DFT results

Within HSE, a complex of Ti incorporated on the Hf sublattice and B incorporated on the Si sublattice in HfSiO4 (space group #141) (charge 0, spin 1/2, about Cs symmetry, nucleus: Si with 4 O at 1.62 to 1.64 Å, 3.14 Å from the atom with the most spin) (remark: a lower, rearranged state exists; the isotropic part lacks core polarization) is found to have a weakest principal silicon-29 hyperfine coupling of 0.63 MHz, an intermediate-magnitude principal value of the ²⁹Si hyperfine tensor of 1.71 MHz and a ²⁹Si HF tensor principal value Aii (largest in magnitude) of 1.98 MHz.
Within r²SCAN+rVV10, a surface Hf atom (bonded to 4 F and O, and to 2 N of the adsorbate; 0.1 Å below the adsorbate-free surface's top heavy atom) beside intact adsorbed SiH(NMe2)3 on surface-fluorinated (-111)-oriented monoclinic HfO2 (fluorine areal density 18.3 nm⁻²) (coverage 0.76 per nm²) (remark: the surface is metastable, as it has a lower form; a bond of the surface opens) is found to have a min. Hf-F bond distance of 1.91 Å, a maximum bond distance r_max(Hf–F) of 2.14 Å, a Hf–O bond length of 2.07 Å, a shortest Hf–N_ads bond distance of 2.33 Å and a distance from Hf to its farthest bonded N neighbour in the adsorbate of 2.46 Å.
An O atom (bonded to 2 In and 2 Zn; 3.50 Å from the defect) at interstitial H (charge -1; as a hydroxyl; nearest metals Zn at 2.5 Å, Zn at 2.6 Å, In at 2.7 Å, In at 2.8 Å and In at 3.1 Å) in amorphous In-Ga-Zn oxide (In:Ga:Zn = 1:3:6) was studied in r²SCAN (remark: such values missed their lab check; a learned potential made the glass; metals trap two of the electrons, and in HSE06 such forms are almost never as stable as charge +1), where its NQCC C_Q for ¹⁷O equals -3.42 MHz and its ηQ equals 0.80.
Within PBEsol ΔSCF on r²SCAN+rVV10 geometries, a Sn atom (in C6H18N3Sn; bonded to 3 N, and to O of the surface) of the adsorbed product of the step O-H* + Sn(NMe2)4 → O-Sn(NMe2)3* + HNMe2 on Ge(100)-(2×1) with every dimer capped by one OH and one H, the OH groups aligned on one side of the row (coverage 0.78 per nm²) (remark: not checked against measurements; the product may have lower forms; less sure, as electrons probably drifted into a level that the hole pulls down) is found to have a ΔBE of Sn 3d5/2 vs. 4-fold N-coordinated Sn in gas-phase Sn(N(CH3)2)4 of -0.34 eV.
A Ga atom (bonded to 4 O; 3.62 Å from the defect) at an O vacancy with one H 2.2 Å away (charge -1; as H on metal; the missing O was bonded to 2 In and 1 Zn; the metals nearest to the vacant site are Zn at 1.7 Å, In at 2.0 Å, In at 2.4 Å, Zn at 2.9 Å and Ga at 3.5 Å) in amorphous mixed oxide of indium, gallium and zinc in the atomic proportions 2:1:2 was studied in r²SCAN (remark: such values missed their lab check; a learned potential made the glass; metals trap two of the electrons, and in HSE06 such forms are almost never as stable as charge +1), where its C_Q (e²qQ/h) of ⁷¹Ga equals -17.9 MHz and its ηQ equals 0.78.
The etch step (*Si)SiF3 + *Ge-F → *Si-*Ge + SiF4(g), where the two that stay were already bonded before the step (SiF4 leaving, with a neighbour's F; once the site has reacted with 2 F2) on Si0.5Ge0.5(100)-(2×1), with one F on each dimer atom (at the Si that starts bonded to F at 1.56, F at 1.58, F at 1.60 and Si at 2.33 Å, whose 2.33 Å bond breaks, 1.22 nm² cell) was studied in HSE06-D3(BJ)//r²SCAN+rVV10 with a ωB97M-V cluster correction (remark: r2SCAN+rVV10 missed its lab check on desorption; includes a rearrangement after desorption; may include the relief of strain in an etched pit; one random arrangement of the alloy), where its desorption energy of the gas-phase product equals -0.11 eV.
Within optB88-vdW//rev-vdW-DF2, the reaction Al(N(CH3)2)3* → Al(N(CH3)2)2* + N(CH3)2* on Al-terminated RuAl(100) precovered with 1.9 acac per nm² (1.61 nm² cell, acac: acetylacetonate) (remark: the same calculation in rev-vdW-DF2 missed its lab check on clean surfaces' barriers; the barrier may be far too high, as the path may not begin at the reactant's lowest pose; the layer rearranges into a higher form than its reference, and a lower one may exist) is found to have a reaction barrier measured from the adsorbed reactant of 1.08 eV, a transition-state energy referenced to the vapour-phase reactant of -2.06 eV and a transition-state destabilisation relative to the clean surface, both energies referenced to the gas (positive = less stable) of 0.21 eV.
perovskite CaTiO3 with 1 Mg for Ti and 2 Nb for Ti in 8 formula units (lowest arrangement found, stress-free, space group P1, pseudocubic axes a ≤ b ≤ c) was studied in GGA-PBEsol (remark: not checked against measurements; includes local shifts around the defects), where its average polar displacement of Ti along a equals 0.028 Å, its average polar displacement of Ti along b equals 0.009 Å and its polar displacement parallel to c averaged over titanium sites equals 0.046 Å.
A complex of N incorporated on the O sublattice and F incorporated on the O sublattice in sapphire (Al2O3) (charge +1, spin 1/2, about C1 symmetry, nucleus: N with 4 Al at 1.88 to 2.10 Å, part of the defect and with the most spin) was studied in HSE, where its PAW-sphere p spin population of the atom equals 0.526 electrons.
A complex of a Li interstitial defect and antisite Ga on the As sublattice in zincblende GaAs (space group #216) (charge 0, Cs but nearly C3v symmetry, local vibrational mode: the 2nd highest of 4) was studied in RPBE at r²SCAN's lattice, where its ω_harm (64-site cell, 1 k-point) equals 348 cm⁻¹.
The band of the symmetric Mo-Cl stretch of Cl bonded to Cu and Mo (one mode per cell) at the reacting site after the step MoO2Cl2 → MoOCl2* + O* on Cu(111) with no preadsorbed species (0.9 nm² cell) was studied in r²SCAN+rVV10 (remark: not checked against measurements; the product may have lower forms), where its surface-normal component of the infrared intensity per cell equals 5.8 km/mol.
Within r²SCAN, interstitial O near the interface of SiO2 on 4H-SiC(11-20) (1.7 Å into the 4H-SiC from interface 2, bonded to 3 Si at charge +2, bonded to 1 C + 1 Si at charge -2) (remark: one site in one model; includes a wider rearrangement of the stack; the defect moves or rebonds away from this site; not converged with the cell's size; the same calculation in HSE06 missed its lab check) is found to have a +2/0 trap level above the valence band edge of 4H-SiC of 0.58 eV.